First-principles data

When TaHfS2Se2 in P3m1 (constrained to the TaMoS2Se2 lattice) is calculated with DFT-LDA, the density of states within about 0.2 eV of the Fermi level is 0.551 states/eV per atom.
We ran DFT (PBE) on WMo in Cmmm (-4.5% biaxial strain in the (001) plane, other dimensions held) and found that its density of states within about 0.2 eV of the Fermi level is 0.536 states/eV per atom, its mean Fermi velocity is 8.300 10⁵ m/s, its energy relative to the unstrained cell is 150.5 meV/atom and its mean in-plane stress, positive in tension is -37.71 GPa.